{"compound": "SrLiN", "space_group": "I4mm", "method": "RPA@r²SCAN", "E_form [eV per atom]": -0.07}
{"compound": "L13 Pt₃Cu", "method": "rSCAN", "E_form [eV per atom]": -0.14}
{"compound": "Sr₆S₅Se", "space_group": "C2/m", "method": "optB88-vdW", "remark": "doubtful: it includes the strain energy of another functional's geometry", "E_form [eV per atom]": -2.39}
{"compound": "CaSn2Se2S", "space_group": "Amm2", "method": "rev-vdW-DF2", "E_form [eV per atom]": -1.05}
{"compound": "Zr₃IrGa₅", "space_group": "P-62m", "method": "DFT (r2SCAN)", "E_form [eV per atom]": -0.75}
{"compound": "Nb4SiGeC2", "space_group": "P-6m2", "method": "DFT (LDA)", "remark": "doubtful: it includes the strain energy of another functional's geometry", "E_form [eV per atom]": -0.64}
{"compound": "Y6P3Te2S", "space_group": "C2/m", "method": "PET-OMAD-S (machine-learned potential)", "E_form [eV per atom]": -1.72}
{"compound": "RbInC₂O₆", "space_group": "R-3", "method": "mBEEF", "E_form [eV per atom]": -1.82}
{"compound": "Nb₅In", "space_group": "P4/mmm", "method": "PET-MAD-S 1.6 (machine-learned potential)", "E_form [eV per atom]": -0.01}
{"compound": "BAl₂As₃", "space_group": "P3m1", "method": "r²SCAN-L", "E_form [eV per atom]": -0.23}
{"compound": "Pt₄AlGa₃Ge₄", "space_group": "P-43m", "method": "AM05", "E_form [eV per atom]": -0.54}
{"compound": "scandium oxysulfide", "space_group": "P-3m1", "method": "RPA@r²SCAN", "E_form [eV per atom]": -3.36, "experiment": "Sc2O2S (hexagonal, P63/mmc): formation enthalpy -1828 kJ/mol (298 K)"}
{"compound": "Ti₂SiO", "space_group": "R3m", "method": "DFT (r2SCAN)", "E_form [eV per atom]": -1.48}
{"compound": "stannite Cu₂HgGeTe₄", "space_group": "I-42m", "method": "DFT (LDA)", "remark": "doubtful: it includes the strain energy of another functional's geometry", "E_form [eV per atom]": -0.04}
{"compound": "Cu₂SnTe₃", "space_group": "Imm2", "method": "SevenNet-0 (machine-learned potential)", "E_form [eV per atom]": -0.17, "experiment": "Cu2SnTe3 (phase not stated): formation enthalpy -118.7 kJ/mol, or -0.205 eV/atom (298 K, EMF)"}
{"compound": "ordered GaSe₀.₅S₀.₅", "space_group": "P2/m", "method": "revTPSS", "remark": "doubtful: it includes the strain energy of another functional's geometry", "E_form [eV per atom]": -0.51}
{"compound": "cubic germanium monoselenide", "method": "PBEsol+SOC", "E_form [eV per atom]": -0.25, "experiment": "GeSe (Pnma): formation enthalpy -50.3 kJ/mol, or -0.26066 eV/atom (298.15 K)"}
{"compound": "TiRuAl2", "space_group": "Fm-3m", "method": "DFT (PBEsol)", "E_form [eV per atom]": -0.45}
{"compound": "SrNiGe₃", "space_group": "I4mm", "method": "hybrid DFT (HSE06)", "E_form [eV per atom]": -0.45}
{"compound": "B₇NSb₆", "space_group": "R3", "method": "PET-OMat-S+D3(BJ) (machine-learned potential)", "E_form [eV per atom]": 0.39}
{"compound": "NbCrMo", "space_group": "Imma", "method": "r²SCAN+rVV10", "E_form [eV per atom]": 0.15}
{"compound": "YC₆", "space_group": "R-3m", "method": "PET-OMat-S (machine-learned potential)", "E_form [eV per atom]": -0.12}
{"compound": "Ba₂Co₂OSe₂F₂", "space_group": "I4/mmm", "method": "DFT (PBEsol)", "E_form [eV per atom]": -1.88}
{"compound": "LiCu₃SSe", "space_group": "P3m1", "method": "hybrid DFT (HSE06)", "E_form [eV per atom]": -0.43}
{"compound": "ScRhGa", "space_group": "P-6m2", "method": "hybrid DFT (HSE06)", "E_form [eV per atom]": -0.96}
{"compound": "Zr₃O₂S", "space_group": "P6₃/mmc", "method": "revTPSS", "remark": "doubtful: it includes the strain energy of another functional's geometry", "E_form [eV per atom]": -2.15}
{"compound": "Cd₃MgS₃Te", "space_group": "P3m1", "method": "DFT (PBEsol)", "E_form [eV per atom]": -0.73}
{"compound": "MgLu₂SnO₆", "space_group": "R-3", "method": "OFR2", "E_form [eV per atom]": -2.83}
{"compound": "K2Li2SnTe4", "space_group": "Fmm2", "method": "DFT (PBEsol)", "E_form [eV per atom]": -0.78}
{"compound": "Ga5P4Sb", "space_group": "R3m", "method": "DFT (r2SCAN)", "E_form [eV per atom]": -0.41}
{"compound": "Cd2HgBe2S5", "space_group": "R3m", "method": "SevenNet-0+D3(BJ) (machine-learned potential)", "E_form [eV per atom]": -0.59}
{"compound": "Ti₄NiPd", "space_group": "P4/mmm", "method": "DFT (PBEsol)", "E_form [eV per atom]": -0.39}